Calculated properties

1. monoclinic (P21/c) ZrO2, clamped to the polar phase's (011) plane at +3% biaxial strain, in its own lowest orientation: r2SCAN+rVV10 average effective coordination number of Zr 6.7, mean bond distance of Zr to its bonded neighbours 2.146 Å, average effective coordination number of O 3.4, mean bond distance of O to its bonded neighbours 2.143 Å